First-principles data

orthorhombic TiAg (Pmma, orthorhombic)
functional: PBEsol
magnetic moment per atom: 0.2 Bohr magnetons per atom